GeZr₂S₃Se₃ in P3m1 by r²SCAN+rVV10 → ρ_calc 4.689 g/cm3, average distance from each atom to its closest neighbor 2.569 angstrom, lattice parameter a 3.657 angstrom, cell parameter along the c axis 17.98 angstrom, mean bond length between the Ge site and its 6 nearest neighbours 2.533 angstrom
Rb₂LuAgCl₆ in Fm3̄m by HSE06 hybrid DFT (remark: without LO-TO splitting) → highest-frequency Γ mode without LO–TO splitting 299 1/cm
Ti₂Mg in Cmcm by GGA-PBEsol (remark: without LO-TO splitting) → highest-frequency Γ mode without LO–TO splitting 304 1/cm
GdSnO in P4/nmm by HSE06 hybrid DFT → computed VBM–CBM gap 0.00 eV
Hf₂WN₃ in Immm, in the Hf₂CrN₃ lattice by PET-OMat-S (machine-learned potential) (remark: without LO-TO splitting) → highest-frequency Γ mode without LO–TO splitting 556 1/cm
As5P3 in P3m1, +3% uniaxial strain along [11-20] by rVV10 (remark: without LO-TO splitting) → highest-frequency Γ mode without LO–TO splitting 367 1/cm
K₂NaLiZn₂S₄ in C222 by DFT-LDA → formation energy from the elements -1.12 eV atom⁻¹
Cd₃Zn₃S₂Se₄ in Cm by SevenNet-l3i5 (machine-learned potential) (remark: without LO-TO splitting) → highest-frequency Γ mode without LO–TO splitting 275 1/cm
Nb₃Mo₂ in I4/mmm by r2SCAN meta-GGA → c-axis resistivity–mean free path product 8.972 10⁻¹⁶ Ω m²
In3P2As in P3m1 by DFT-LDA (remark: doubtful: it includes the strain energy of another functional's geometry) → formation energy from the elements -0.21 eV atom⁻¹
Mg2InNbO6 in R3 by r²SCAN-L → hole eff. mass (directional harmonic avg.) 1.942 mₑ
Ag3Pt5 in Amm2 by r²SCAN-L → electronic density of states near the Fermi level (within about 0.4 eV) 0.828 states/eV per atom